{"formula": "LuPdSn", "sg": "P31m", "case": "neutral Pd vacancy (next to 3 Lu and 6 Sn), 27-atom cell", "xc": "r²SCAN", "density of states within about 0.4 eV of the Fermi energy [states/eV per atom]": 0.390}
{"formula": "ordered In1.5Ga1.5N2As", "sg": "#156", "xc": "HSE12s", "density of states within about 0.4 eV of the Fermi energy [states/eV per atom]": 0.095}
{"formula": "RhZn2Al6", "sg": "#157", "case": "neutral point defect Vac_{Al} (4-fold site), 27-atom cell", "xc": "HISS", "density of states within about 0.4 eV of the Fermi energy [states/eV per atom]": 0.309}
{"formula": "A15 Mo3Al", "sg": "Pm-3n", "case": "Bi-for-Al substitution, 1 in 8", "xc": "r²SCAN", "density of states within about 0.4 eV of the Fermi energy [states/eV per atom]": 0.465}
{"formula": "Nb4N5", "sg": "#87", "case": "point defect Hf_{Nb}, 25% Hf", "xc": "mBEEF", "density of states within about 0.4 eV of the Fermi energy [states/eV per atom]": 0.201}
{"formula": "La2Cu3GaGe4", "sg": "#115", "case": "point defect In_{Ge} (site 1 of 3), 1 in 16", "xc": "HSE12", "density of states within about 0.4 eV of the Fermi energy [states/eV per atom]": 0.178}
{"formula": "Ca3Ni4Cu4", "sg": "#121", "case": "point defect Fe_{Cu}, 1 in 12", "xc": "r²SCAN", "density of states within about 0.4 eV of the Fermi energy [states/eV per atom]": 0.501, "spin polarisation near the Fermi level [%]": -21.87, "total spin moment m_s of the cell [μ_B]": 4.298, "largest on-site spin moment [μ_B]": 3.142}
{"formula": "Co2Ga3", "sg": "P-3m1", "xc": "PBEsol", "density of states within about 0.4 eV of the Fermi energy [states/eV per atom]": 0.764}
{"formula": "Ba5As2", "sg": "#2", "case": "neutral point defect Vac_{Ba} (4-fold site), 28-atom cell", "xc": "r²SCAN", "density of states within about 0.4 eV of the Fermi energy [states/eV per atom]": 0.826}
{"formula": "CoCuSnBi", "sg": "#156", "xc": "LDA", "density of states within about 0.4 eV of the Fermi energy [states/eV per atom]": 0.685}
{"formula": "hP16-WB3", "sg": "#194", "case": "neutral point defect Vac_{W} (site 2 of 2), 48-atom cell", "xc": "r²SCAN", "density of states within about 0.4 eV of the Fermi energy [states/eV per atom]": 0.136}
{"formula": "Sr4SbTe3", "sg": "Pm-3m", "case": "neutral Sr vacancy (next to 6 Te), 32-atom cell", "xc": "PBEsol", "density of states within about 0.4 eV of the Fermi energy [states/eV per atom]": 0.836}
{"formula": "Zr4Ru7Si6", "sg": "Im-3m", "case": "Hf substituting for Zr, 1 in 8", "xc": "HSEsol", "density of states within about 0.4 eV of the Fermi energy [states/eV per atom]": 0.314}
{"formula": "Sr4Ti4O11", "sg": "#25", "xc": "PBEsol", "density of states within about 0.4 eV of the Fermi energy [states/eV per atom]": 0.288, "spin polarisation near the Fermi level [%]": 7.24, "largest on-site spin moment [μ_B]": 0.170}
{"formula": "TiW2Al5", "sg": "#123", "case": "neutral point defect Vac_{Ti}, 32-atom cell", "xc": "HSE06", "density of states within about 0.4 eV of the Fermi energy [states/eV per atom]": 0.366}
{"formula": "TiPd2", "sg": "#139", "case": "point defect Au_{Ti}, 20% Au", "xc": "HSE06", "density of states within about 0.4 eV of the Fermi energy [states/eV per atom]": 0.477}